## perovskite potassium vanadium trifluoride [Pm-3m, No. 221]
PBE+U results
remark: not the ground state
max. atomic spin moment m_s: 2.603 Bohr magnetons

## L12 Ni3Ge, lattice fixed to that of Ni3Si
GGA-PBEsol results
max. atomic spin moment m_s: 0.000 Bohr magnetons